DFT results

A two-dimensional (2D) nanosheet of Mo$_2$Se$_2$TeS was studied in r2SCAN meta-GGA (remark: doubtful: it includes the strain energy of another functional's geometry), where its alloy formation energy referenced to the corresponding MoSeTe and MoSeS sheets equals 25.00 meV/atom.